Computed values

Compound & Case & Functional & Remark & Quadrupole coupling C_Q of ¹⁷O [MHz] \\
\hline
non-crystalline InGaZnO4 formed by cooling at 3 kelvin per picosecond & O atom (bonded to 2 Ga and 1 Zn at 1.81 to 1.93 Å), melt-quench model no. 3, without defects & LAK on r2SCAN geometries & such values missed their lab check; a learned potential made the glass & 4.81 \\